DFT results

At the hybrid DFT (HSE06) level, monoclinic CoCs$_2$O$_4$Pd (C2/m) shows a sizes of the largest moments within atomic spheres (Co) of 2.16 μB and a sizes of the largest moments within atomic spheres (O) of 0.15 μB.